DFT results

amorphous mixed oxide of indium, gallium and zinc in the atomic proportions 3:1:2, Ga atom (bonded to 4 O; 3.25 Å from the defect) at an O vacancy (charge +2; the missing O was bonded to 1 In, 1 Ga and 2 Zn; nearest metals Zn at 2.3 Å, In at 2.7 Å, Zn at 2.7 Å, Ga at 2.9 Å and Ga at 3.3 Å) | r²SCAN (remark: not checked against measurements; a learned potential made the glass; without the cell's charged background, about 0.2 eV higher per unit of positive charge; with the core hole its sign may differ) | initial-state ΔBE(Ga 1s) vs. the Ga mean in the defect-free film: -0.06 eV | initial-state gallium 1s core-electron binding energy minus that of the same atom without the defect: 0.00 eV
clean strained Ge(001)-(2×1), ε_∥ = −1.5%, reaction AsH3(g) → AsH2* + H* (dissociative adsorption) at the two atoms of one dimer (bare Ge and bare Ge), 2.48 nm² surface cell | rev-vdW-DF2//r²SCAN+rVV10 (remark: not checked against measurements) | adsorption energy before reaction (negative if bound): -0.62 eV | E_rxn (product vs. separated reactants): -1.37 eV
amorphous SiO2 with 4.1 OH per nm², isopropoxodimethylaluminium adsorbed on a full inhibitor layer of acetic acid (bound by AcOH + OH* → C2H3O2* + H2O; 3.4 per nm²), 1.45 nm² cell | transition-state theory on r²SCAN+rVV10 (remark: not checked against measurements; one patch of a glass that a learned potential made; the slab has a lower form; with estimated vibrations) | molecular desorption activation energy from the local Arrhenius slope at 250 °C: 1.38 eV | log10 of the frequency factor for molecular desorption in s⁻¹ at 250 °C: 20.6 | decadic logarithm of the molecular desorption rate constant in s⁻¹ at 150 °C: 4.2 | decadic logarithm of the molecular desorption rate constant in s⁻¹ at 250 °C: 7.3 | decadic logarithm of the molecular desorption rate constant in s⁻¹ at 350 °C: 9.4
H_O (one H on an O site) in amorphous In-Ga-Zn oxide with In:Ga:Zn = 1:2:1, charge -1, with H bonded to In at 1.78 Å, Zn at 1.94 Å, Ga at 2.11 Å, and 2.36 Å from the nearest O | r²SCAN (remark: a learned potential made the glass; this method's wavenumbers just missed their lab check) | maximum harmonic vibrational wavenumber of H: 1629 1/cm | net atomic charge of H from Bader analysis: -0.44 e
amorphous Ga-Zn oxide (Ga:Zn = 1:5), O atom (bonded to 1 Ga and 3 Zn; 2.80 Å from the defect) at an O vacancy holding one H (charge -1; as H on metal; the missing O was bonded to 1 Ga and 3 Zn; nearest metals Zn at 1.4 Å, Zn at 1.9 Å, Zn at 2.0 Å, Ga at 2.3 Å and Zn at 3.3 Å) | HSE06 on r²SCAN geometries (remark: such values missed their lab check; a learned potential made the glass; it may ionize in a larger cell; metals trap two of the electrons, and in HSE06 such forms are almost never as stable as charge +1) | ¹⁷O NMR quadrupolar coupling parameter C_Q: 2.58 MHz
rhodium aluminide (Pm3̄m), free-standing 1.94 nm thick (100) film, 13 atomic planes, both outermost planes Al, [010] transport at 300 K, from projections onto atom-centered spheres | r²SCAN (remark: magnetic here, unlike the bulk, perhaps spuriously) | relative contribution of atomic layer 7 from the top (aluminum) to the ballistic conductance: 0.9 %
native oxide of Co metal (wurtzite CoO(0001) model, 5.7 bridging OH groups per nm²), reaction [C5H7O2]* + Ru(tmm)(CO)3 → [C5H7O2]Ru(tmm)(CO)2* + CO (Ru(tmm)(CO)3 = tricarbonyl(trimethylenemethane)ruthenium) at a full inhibitor layer of acetylacetone (enol) (bound by Hacac + OH* → C5H7O2* + H2O; 2.8 per nm²), less one molecule per cell,, 1.40 nm² supercell, gas pressure 10 Pa | transition-state theory on r²SCAN+rVV10 (remark: not checked against measurements; a higher saddle may lie on the way; other bonds change too; with estimated vibrations) | log10 of the site-normalized net reaction rate in s⁻¹ at 150 °C, with competing channels neglected: -26.2 | log10 of the site-normalized net reaction rate in s⁻¹ at 250 °C, with competing channels neglected: -21.4 | log10 of the site-normalized net reaction rate in s⁻¹ at 350 °C, with competing channels neglected: -18.1
Pd₂BaAs₂ (P4/mmm), r2SCAN-relaxed structure | r²SCAN+SOC + Boltzmann transport with a constant relaxation time (remark: the same calculation in r2SCAN missed its lab check on Hall coefficients for a constant mean free path) | weak-field ordinary Hall coefficient at 295 K with the magnetic field along the a axis: 2.50 ×10⁻¹⁰ m³/C | ordinary weak-field Hall coefficient at 295 K with the field along the c axis (negative for electron-like carriers): -0.437 ×10⁻¹⁰ m³/C | orientationally averaged weak-field ordinary Hall coefficient at 295 K: 1.52 ×10⁻¹⁰ m³/C